First-principles data

DFT (PBEsol) predicts that the Co$_2$PtNi$_3$ (0001) surface (space group R-3m) (t$_{film}$ = 12.4 Å) has a surface energy of 1.90 J/m².

DFT (LDA) predicts that the Au$_2$Ag$_7$Ga$_2$ (110) surface (space group C2/m) (t$_{film}$ = 13.9 Å) has a work function of 4.53 eV.

HISS predicts that a neutral Au monovacancy in Ba$_8$Au$_2$AgP (space group P2/m) (24 atoms/cell) has a density of states within about 0.4 eV of the Fermi level of 0.761 states/eV per atom.

hybrid DFT (HSE06) gives a Sb-on-Si substitution in Sc$_3$MnAl$_3$Si$_2$ (space group P31m) (1/6 substitution) (remark: not the ground state) a density of states within about 0.4 eV of the Fermi level of 0.386 states/eV per atom, a spin polarisation near the Fermi level of -11.49 % and a largest spin moment on one atom of 3.497 μB.

DFT (PBEsol) predicts that SrPdRhGe2 (space group I-4m2) has a density of states within about 0.4 eV of the Fermi level of 0.604 states/eV per atom.

hybrid DFT (HSE06) gives the (001) surface of FeCo3Ge (space group Cmcm) (4.0 Å film) (remark: doubtful: it includes the strain energy of another functional's geometry) a surface energy of 1.79 J/m².

optB88-vdW predicts that a Bi-on-vanadium substitution in A15 V$_3$Pt (1/24 substitution) has a density of states within about 0.4 eV of the Fermi level of 1.201 states/eV per atom.

hybrid DFT (HSE06) predicts that a Co-on-Fe substitution in Zr$_5$FeSb$_3$ (space group P6$_3$/mcm) (1/4 substitution) has a density of states within about 0.4 eV of the Fermi level of 0.491 states/eV per atom, a spin polarisation near the Fermi level of 5.83 % and a largest spin moment on one atom of 2.852 μB.